formula  symmetry  theory  remark  result  measured
FeNi2HgN  P4/mmm  DFT (PBEsol)  -  elastic stiffness c44 75.76 GPa; largest local spin magnetic moment μ_spin 2.023 μB; Poisson's ratio (Hill) 0.329; longitudinal wave speed cL in a polycrystal 5.227 km s⁻¹; transverse sound velocity vt of the polycrystalline aggregate 2.640 km s⁻¹; elastic Debye temperature θD 393.3 K  -
HfNbCu  P4/nmm  PET-MAD-S 1.6 (machine-learned potential)  -  elastic stiffness c44 51.79 GPa; Poisson's ratio (Hill) 0.337; longitudinal wave speed cL in a polycrystal 4.154 km s⁻¹; transverse sound velocity vt of the polycrystalline aggregate 2.061 km s⁻¹; elastic Debye temperature θD 267.1 K  -
SrMgAl2Ge2  P-3m1  PET-OMAD-S (machine-learned potential)  -  elastic stiffness c44 38.98 GPa; Poisson's ratio (Hill) 0.255; longitudinal wave speed cL in a polycrystal 4.560 km s⁻¹; transverse sound velocity vt of the polycrystalline aggregate 2.614 km s⁻¹; elastic Debye temperature θD 313.7 K  -
HgMg3Se3Te  P3m1  PET-OMat-S (machine-learned potential)  -  elastic stiffness c44 12.64 GPa; Poisson's ratio (Hill) 0.350; longitudinal wave speed cL in a polycrystal 3.607 km s⁻¹; transverse sound velocity vt of the polycrystalline aggregate 1.733 km s⁻¹; elastic Debye temperature θD 188.0 K  -
Zr4CoAg  P4/mmm  EAM (force field)  -  elastic stiffness c44 63.30 GPa; Poisson's ratio (Hill) 0.368; longitudinal wave speed cL in a polycrystal 4.486 km s⁻¹; transverse sound velocity vt of the polycrystalline aggregate 2.049 km s⁻¹; elastic Debye temperature θD 253.8 K  -
B2NP  I-42d  SevenNet-l3i5 (machine-learned potential)  -  elastic stiffness c44 166.1 GPa; Poisson's ratio (Hill) 0.233; empirically estimated Vickers hardness 21.34 GPa; longitudinal wave speed cL in a polycrystal 11.19 km s⁻¹; transverse sound velocity vt of the polycrystalline aggregate 6.606 km s⁻¹; elastic Debye temperature θD 1066 K  -
PbZn3Se3Te  P3m1  BEEF-vdW  -  elastic stiffness c44 -41.76 GPa  -
Hf2VAu  P4/mmm  PET-OMat-S (machine-learned potential)  -  elastic stiffness c44 62.18 GPa; Poisson's ratio (Hill) 0.367; longitudinal wave speed cL in a polycrystal 3.608 km s⁻¹; transverse sound velocity vt of the polycrystalline aggregate 1.652 km s⁻¹; elastic Debye temperature θD 208.9 K  -
Pb7SSe5Te  R3m  PET-OMat-S (machine-learned potential)  -  elastic stiffness c44 34.77 GPa; Poisson's ratio (Hill) 0.279; longitudinal wave speed cL in a polycrystal 3.016 km s⁻¹; transverse sound velocity vt of the polycrystalline aggregate 1.670 km s⁻¹; elastic Debye temperature θD 177.7 K  -
MgScCu2  Fm-3m  hybrid DFT (HSE06)  -  elastic stiffness c44 46.86 GPa; Poisson's ratio (Hill) 0.302; longitudinal wave speed cL in a polycrystal 5.059 km s⁻¹; transverse sound velocity vt of the polycrystalline aggregate 2.693 km s⁻¹; elastic Debye temperature θD 352.1 K  -
SrGaAlS4  P4/nbm  PET-MAD-S 1.6 (machine-learned potential)  -  elastic stiffness c44 23.37 GPa; maximum zone-centre vibrational frequency of the computational cell 471.8 cm^-1; Poisson's ratio (Hill) 0.249; longitudinal wave speed cL in a polycrystal 4.755 km s⁻¹; transverse sound velocity vt of the polycrystalline aggregate 2.749 km s⁻¹; elastic Debye temperature θD 317.0 K  -
2H-Si  -  PET-OMAD-S (machine-learned potential)  -  elastic stiffness c44 41.03 GPa; Poisson's ratio (Hill) 0.256; longitudinal wave speed cL in a polycrystal 8.077 km s⁻¹; transverse sound velocity vt of the polycrystalline aggregate 4.625 km s⁻¹; elastic Debye temperature θD 563.3 K  Si (Fd-3m): Poisson's ratio = 0.23 (substrate), longitudinal speed of sound = 8.95 km/s (298 K, isotropic average from elastic moduli), transverse speed of sound = 5.41 km/s, Debye temperature = 625 K (approximate value)
CaCuSi3  I4mm  PET-MAD-S 1.6 (machine-learned potential)  -  elastic stiffness c44 53.97 GPa; Poisson's ratio (Hill) 0.309; longitudinal wave speed cL in a polycrystal 6.076 km s⁻¹; transverse sound velocity vt of the polycrystalline aggregate 3.192 km s⁻¹; elastic Debye temperature θD 415.1 K  -
ScAgTe2  P-3m1  PET-OMAD-S (machine-learned potential)  -  elastic stiffness c44 25.61 GPa; Poisson's ratio (Hill) 0.316; longitudinal wave speed cL in a polycrystal 3.662 km s⁻¹; transverse sound velocity vt of the polycrystalline aggregate 1.901 km s⁻¹; elastic Debye temperature θD 216.2 K  -
Be4ZnS5  R3m  SevenNet-l3i5+D3(BJ) (machine-learned potential)  -  elastic stiffness c44 38.72 GPa; Poisson's ratio (Hill) 0.288; longitudinal wave speed cL in a polycrystal 7.214 km s⁻¹; transverse sound velocity vt of the polycrystalline aggregate 3.938 km s⁻¹; elastic Debye temperature θD 530.0 K  -
Ta4CN  I-4m2  SevenNet-l3i5 (machine-learned potential)  -  elastic stiffness c44 68.93 GPa; Poisson's ratio (Hill) 0.349; longitudinal wave speed cL in a polycrystal 4.715 km s⁻¹; transverse sound velocity vt of the polycrystalline aggregate 2.270 km s⁻¹; elastic Debye temperature θD 316.1 K  -
BaCuZn3  I4mm  PET-OMAD-S (machine-learned potential)  doubtful: it relaxed to a cell whose proportions differ from the given one's by over 8%  elastic stiffness c44 22.05 GPa; Poisson's ratio (Hill) 0.390; longitudinal wave speed cL in a polycrystal 3.216 km s⁻¹; transverse sound velocity vt of the polycrystalline aggregate 1.367 km s⁻¹; elastic Debye temperature θD 168.4 K  -
Sc2ZrN3  P-3m1  PET-OMat-S (machine-learned potential)  -  elastic stiffness c44 154.1 GPa; Poisson's ratio (Hill) 0.201; longitudinal wave speed cL in a polycrystal 8.871 km s⁻¹; transverse sound velocity vt of the polycrystalline aggregate 5.425 km s⁻¹; elastic Debye temperature θD 785.2 K  -
W3Fe5  P4/mmm  MACE-MPA-0 (machine-learned potential)  -  elastic stiffness c44 110.3 GPa; Poisson's ratio (Hill) 0.356; longitudinal wave speed cL in a polycrystal 4.640 km s⁻¹; transverse sound velocity vt of the polycrystalline aggregate 2.192 km s⁻¹; elastic Debye temperature θD 312.6 K  -
In7P6Sb  R3m  PET-OMAD-S (machine-learned potential)  -  elastic stiffness c44 21.42 GPa; Poisson's ratio (Hill) 0.314; empirically estimated Vickers hardness 3.849 GPa; longitudinal wave speed cL in a polycrystal 4.355 km s⁻¹; transverse sound velocity vt of the polycrystalline aggregate 2.266 km s⁻¹; elastic Debye temperature θD 253.1 K  -
Ca2Ni3  P-3m1  PET-OMat-S (machine-learned potential)  -  elastic stiffness c44 10.54 GPa; Poisson's ratio (Hill) 0.259  -
AlPSe4  I-4  PET-OMAD-S (machine-learned potential)  -  elastic stiffness c44 22.64 GPa; Poisson's ratio (Hill) 0.240; longitudinal wave speed cL in a polycrystal 2.949 km s⁻¹; transverse sound velocity vt of the polycrystalline aggregate 1.724 km s⁻¹; elastic Debye temperature θD 193.8 K  -
HgZnSeTe  R3m  Stillinger-Weber (force field)  -  elastic stiffness c44 20.05 GPa; Poisson's ratio (Hill) 0.345; longitudinal wave speed cL in a polycrystal 3.381 km s⁻¹; transverse sound velocity vt of the polycrystalline aggregate 1.643 km s⁻¹; elastic Debye temperature θD 181.7 K  -
HfAg2In  F-43m  DFT (PBEsol)  -  elastic stiffness c44 60.32 GPa; Drude ħω_p (rms average over x, y and z) 4.650 eV; ρ × λ (directional average) 13.39 10⁻¹⁶ Ω m²; Poisson's ratio (Hill) 0.403  -
CaZrIr  P4/nmm  PET-OMat-S (machine-learned potential)  -  elastic stiffness c44 13.48 GPa; Poisson's ratio (Hill) 0.369; longitudinal wave speed cL in a polycrystal 3.578 km s⁻¹; transverse sound velocity vt of the polycrystalline aggregate 1.628 km s⁻¹; elastic Debye temperature θD 186.8 K  -
PtPd2NiGe2  P-4m2  SevenNet-l3i5 (machine-learned potential)  -  elastic stiffness c44 1.33 GPa; Poisson's ratio (Hill) 0.458; longitudinal wave speed cL in a polycrystal 3.880 km s⁻¹; transverse sound velocity vt of the polycrystalline aggregate 1.085 km s⁻¹; elastic Debye temperature θD 149.1 K  -
CaRh3InGe  P-6m2  PET-OMAD-S (machine-learned potential)  -  elastic stiffness c44 66.05 GPa; Poisson's ratio (Hill) 0.332; longitudinal wave speed cL in a polycrystal 4.828 km s⁻¹; transverse sound velocity vt of the polycrystalline aggregate 2.422 km s⁻¹; elastic Debye temperature θD 307.7 K  -
Pt2CuGa  I4/mmm  PET-OMAD-S (machine-learned potential)  -  elastic stiffness c44 78.15 GPa; Poisson's ratio (Hill) 0.346; longitudinal wave speed cL in a polycrystal 4.286 km s⁻¹; transverse sound velocity vt of the polycrystalline aggregate 2.081 km s⁻¹; elastic Debye temperature θD 290.6 K  -
BaBe2As2  I4/mmm  DFT (PBEsol)  -  elastic stiffness c44 38.87 GPa; Poisson's ratio (Hill) 0.234; longitudinal wave speed cL in a polycrystal 4.749 km s⁻¹; transverse sound velocity vt of the polycrystalline aggregate 2.799 km s⁻¹; elastic Debye temperature θD 345.2 K  -
FeAlGe  P4/nmm  PET-OMat-S (machine-learned potential)  -  elastic stiffness c44 61.12 GPa; Poisson's ratio (Hill) 0.262; longitudinal wave speed cL in a polycrystal 6.129 km s⁻¹; transverse sound velocity vt of the polycrystalline aggregate 3.479 km s⁻¹; elastic Debye temperature θD 473.3 K  -
VNbCN  I41md  SevenNet-l3i5 (machine-learned potential)  -  elastic stiffness c44 71.53 GPa; Poisson's ratio (Hill) 0.324; longitudinal wave speed cL in a polycrystal 7.873 km s⁻¹; transverse sound velocity vt of the polycrystalline aggregate 4.015 km s⁻¹; elastic Debye temperature θD 616.8 K  -
Nb2TaMo2  I4/mmm  PET-OMat-S (machine-learned potential)  -  elastic stiffness c44 39.07 GPa; Poisson's ratio (Hill) 0.388; longitudinal wave speed cL in a polycrystal 5.005 km s⁻¹; transverse sound velocity vt of the polycrystalline aggregate 2.139 km s⁻¹; elastic Debye temperature θD 278.9 K  -